DFT results

[r²SCAN] Ti₃Fe₅RuSi₃ in Imm2: harmonic average of the effective mass of holes over crystal directions = 0.433 m0, Voigt–Reuss–Hill shear modulus = 162.8 GPa, Young's modulus E in the Hill approximation = 401.8 GPa, energy of mixing ΔE_mix (reference states: TiFe₂Si and TiRu₂Si, both in space group Fm3̄m) = 21.68 meV/atom, isotropic Poisson ratio (VRH) = 0.234, polycrystalline longitudinal elastic wave velocity v_l = 8.046 km s⁻¹
[rev-vdW-DF2] BaSrSbCl in R3m: harmonic average of the effective mass of holes over crystal directions = 0.521 m0
[GLLB-SC] ZrSn₃S₇Se in Pm (remark: doubtful): harmonic average of the effective mass of holes over crystal directions = 0.546 m0
[r²SCAN] Zn₂SiF₈ in C2/m (remark: doubtful): harmonic average of the effective mass of holes over crystal directions = 2.500 m0
[PBEsol] NaLi₂LaP₂ in P3̄m1: harmonic average of the effective mass of holes over crystal directions = 0.494 m0, Voigt–Reuss–Hill shear modulus = 44.66 GPa, Young's modulus E in the Hill approximation = 104.8 GPa, c11 = 124.1 GPa, c12 = 26.21 GPa
[r²SCAN+rVV10] SnPbGeBr₆ in P312: harmonic average of the effective mass of holes over crystal directions = 0.902 m0, Voigt–Reuss–Hill shear modulus = 7.44 GPa, Young's modulus E in the Hill approximation = 19.49 GPa, energy of mixing ΔE_mix (reference states: Pb₂GeBr₆ and Sn₂GeBr₆, both in space group P3̄1m) = 0.163 meV/atom, isotropic Poisson ratio (VRH) = 0.309
[TASK] zinc-blende BeSe in F-43m: harmonic average of the effective mass of holes over crystal directions = 0.383 m0
[r²SCAN] ZnHfO₃ in R3c (remark: doubtful): harmonic average of the effective mass of holes over crystal directions = 2.889 m0
[PBEsol] Ba₄Cd₂AsP₃ in Cm (remark: doubtful: two programs disagree under PBEsol): harmonic average of the effective mass of holes over crystal directions = 0.431 m0
[TASK] Sn2Pt2SSe7 in Cm, sheet, 2 layers: harmonic average of the effective mass of holes over crystal directions = 0.454 m0
[r²SCAN] CsRbPdH₄ in I4̄m2 (remark: doubtful): harmonic average of the effective mass of holes over crystal directions = 6.907 m0
[r²SCAN+D3(BJ)] SnGe5S4Se8, sheet: harmonic average of the effective mass of holes over crystal directions = 0.357 m0
[LAK] Al₂GaB₃N₆ in P31m: harmonic average of the effective mass of holes over crystal directions = 0.805 m0, energy of mixing ΔE_mix (reference states: AlBN₂ and GaBN₂, both in space group P3m1) = -0.504 meV/atom
[mBJ] CuGaTeS in Cc: harmonic average of the effective mass of holes over crystal directions = 0.429 m0
[r²SCAN] MgBeC in F4̄3m: harmonic average of the effective mass of holes over crystal directions = 0.406 m0, energy of mixing ΔE_mix (reference states: Mg₂C and Be₂C, both in space group Fm3̄m) = 237.1 meV/atom
[HSE06+D3(BJ)] CrTe₂I in C2/m, isolated sheet, 2-layer stack (remark: doubtful): harmonic average of the effective mass of holes over crystal directions = 1.400 m0
[HSE06] KLiTe in P4/nmm (remark: doubtful): harmonic average of the effective mass of holes over crystal directions = 0.651 m0
[PBEsol] SrCa₅Ga₄P₈ in C2: harmonic average of the effective mass of holes over crystal directions = 0.285 m0, energy of mixing ΔE_mix (reference states: Sr₃Ga₂P₄ and Ca₃Ga₂P₄, both in space group C2/c) = 15.45 meV/atom
[BEEF-vdW] FrYO₂ in P6₃/mmc: harmonic average of the effective mass of holes over crystal directions = 0.921 m0
[HSE03] B5P2AsBiSb in P1: harmonic average of the effective mass of holes over crystal directions = 0.346 m0, Voigt–Reuss–Hill shear modulus = 122.6 GPa, Young's modulus E in the Hill approximation = 281.5 GPa, highest Γ-point phonon frequency of the simulation cell = 763.4 cm^-1, energy of mixing ΔE_mix (reference states: B₅P₂AsSb₂ and B₅P₂AsBi₂, both in space group P1) = 0.157 meV/atom, isotropic Poisson ratio (VRH) = 0.148
[r²SCAN+D3(BJ)] In₂TeSe in Cm, isolated sheet, 4-layer stack: harmonic average of the effective mass of holes over crystal directions = 0.564 m0
[r²SCAN] YSc4AlN6 in C2/m: harmonic average of the effective mass of holes over crystal directions = 0.370 m0
[GAM] Pb₃ZnSTe₃ in Amm2 (remark: doubtful: it relaxed to a cell whose proportions differ from the given one's by over 8%): harmonic average of the effective mass of holes over crystal directions = 0.433 m0
[r²SCAN+D3(BJ)] HfTeSe₄ in C2/m, isolated sheet, 2-layer stack: harmonic average of the effective mass of holes over crystal directions = 0.223 m0
[PBEsol] YAgTeSe in P2/m (remark: doubtful: the gap is so narrow that the bands may be inverted): harmonic average of the effective mass of holes over crystal directions = 0.157 m0
[LDA] N₂S₃Cl₂ in P2₁, isolated sheet, layer count 1: harmonic average of the effective mass of holes over crystal directions = 1.627 m0
[r²SCAN+D4] Rb₃Na₂AuSb₂ in R3̄m: harmonic average of the effective mass of holes over crystal directions = 0.546 m0
[LDA] SrPb₂O₂Cl₂ in C2/m (remark: doubtful): harmonic average of the effective mass of holes over crystal directions = 2.511 m0
[LDA] ZrSnS₄ in C2/c: harmonic average of the effective mass of holes over crystal directions = 0.992 m0
[rVV10] Hf₂Pt₃S₇Se₃ in Cm, isolated sheet, 2-layer stack: harmonic average of the effective mass of holes over crystal directions = 0.249 m0
[HLE17] MgAg₂SiS₄ in Fmm2 (remark: doubtful): harmonic average of the effective mass of holes over crystal directions = 1.330 m0
[r²SCAN] Mg₃Zn₂Cd₄Se₉ in Cm: harmonic average of the effective mass of holes over crystal directions = 0.339 m0, energy of mixing ΔE_mix (reference states: MgCd₂Se₃ and MgZn₂Se₃, both in space group P3m1) = -0.235 meV/atom